{"formula": "CrAsSe", "sg": "Pca21", "case": "spins up-up-down-down", "xc": "PBEsol+SOC", "magnetic moment per atom [μ_B/atom]": 0.00}
{"formula": "Si₆CSn₄Ge", "sg": "#1", "xc": "r2SCAN", "mean atomic volume [Å³ per atom]": 22.5}